Simulation summary

Calculations on CsNpSbO₆ (space group Imma) with r2SCAN+U yield a sizes of spin moments (with spin-orbit coupling, Np) of 0.97 μB.
Calculations on TaVRh₂ (space group P4/mmm) with r2SCAN meta-GGA yield a sizes of spin moments (with spin-orbit coupling, V) of 1.59 μB.
With r2SCAN meta-GGA, we obtain for Na₃PuS₄ (space group P2/c) a sizes of spin moments (with spin-orbit coupling, Pu) of 3.25 μB, a sizes of spin moments (with spin-orbit coupling, S) of 0.13 μB and a net spin moment (with spin-orbit coupling) of 2.87 μB per formula unit.
With r2SCAN meta-GGA, we obtain for Rb₂Np₃IrO₁₂ (space group R3̄m) a sizes of spin moments (with spin-orbit coupling, Np) of 0.93 μB, a sizes of spin moments (with spin-orbit coupling, Ir) of 0.36 μB and a net spin moment (with spin-orbit coupling) of 0.16 μB per formula unit.
Calculations on Na₃Tl₃RuO₈ (space group C2/m) with r2SCAN meta-GGA yield a sizes of spin moments (with spin-orbit coupling, Ru) of 1.22 μB and a net spin moment (with spin-orbit coupling) of 1.99 μB per formula unit.
With r2SCAN meta-GGA, we obtain for ScZr2Sn (space group P4/mmm) a sizes of spin moments (with spin-orbit coupling, Zr) of 0.22 μB.
Calculations on CrZrTe₄ (space group P2/m) with r2SCAN+rVV10 yield a sizes of spin moments (with spin-orbit coupling, Cr) of 3.05 μB and a net spin moment (with spin-orbit coupling) of 2.75 μB per formula unit.
Calculations on Ca₂AmNbO₆ (space group Pc) with r2SCAN meta-GGA yield a sizes of spin moments (with spin-orbit coupling, Am) of 5.13 μB and a net spin moment (with spin-orbit coupling) of 5.83 μB per formula unit.
With r2SCAN+rVV10, we obtain for cesium hexachlororhenate (space group Fm3̄m) a sizes of spin moments (with spin-orbit coupling, Re) of 1.79 μB.
Calculations on BePuF₅ (space group C2/c) with r2SCAN meta-GGA yield a sizes of spin moments (with spin-orbit coupling, Pu) of 4.24 μB and a net spin moment (with spin-orbit coupling) of 4.85 μB per formula unit.
With r2SCAN meta-GGA, we obtain for TlCrS₂ (space group P2₁/m) a sizes of spin moments (with spin-orbit coupling, Cr) of 2.72 μB.
Calculations on Ce₅UN₆ (space group C2/m) with r2SCAN meta-GGA yield a sizes of spin moments (with spin-orbit coupling, Ce) of 0.59 μB and a sizes of spin moments (with spin-orbit coupling, U) of 0.64 μB.
With r2SCAN meta-GGA, we obtain for VCrCoPt (space group Pmmm) a sizes of spin moments (with spin-orbit coupling, V) of 1.47 μB, a sizes of spin moments (with spin-orbit coupling, Cr) of 2.77 μB, a sizes of spin moments (with spin-orbit coupling, Co) of 1.44 μB and a net spin moment (with spin-orbit coupling) of 2.69 μB per formula unit.
With r2SCAN+rVV10, we obtain for KCmSiSe₄ (space group P2₁) a sizes of spin moments (with spin-orbit coupling, Cm) of 6.62 μB.
Calculations on K₄Y₃UTe₈ (space group R3̄m) with r2SCAN+rVV10 yield a sizes of spin moments (with spin-orbit coupling, U) of 2.67 μB and a net spin moment (with spin-orbit coupling) of 2.89 μB per formula unit.
With r2SCAN meta-GGA, we obtain for CsIr(PO₄)₂ (space group R3̄) a sizes of spin moments (with spin-orbit coupling, Ir) of 0.64 μB and a net spin moment (with spin-orbit coupling) of 1.65 μB per formula unit.